Calculated properties

- m-HfO2, V_O–Mg_Hf center, 4-fold Hf-coordinated O site, mean distance 2.20 Å, total magnetic moment 1 μB for q = -1 and 0 μB for q = -2, metastable configuration for q = -1: r2SCAN (remark: such energies were too low in their lab check) vertical emission energy if radiative (electron capture at charge -1) 0.09 eV, vertical photoionization energy (electron release from charge -2) 1.96 eV
- 4H-SiC (P63mc), P on C's site next to Ti on Si's site, on the quasi-cubic site of C and the quasi-cubic site of Si, net spin 0 μB at charge +1 and 1 μB at charge 0: r2SCAN (remark: such energies were too low in their lab check) vertical emission energy if radiative (electron capture at charge +1) 0.25 eV, vertical photoionization energy (electron release from charge 0) 0.90 eV, vertical emission energy if radiative (hole capture at charge 0) 1.71 eV, vertical photoionization energy (hole release from charge +1) 2.35 eV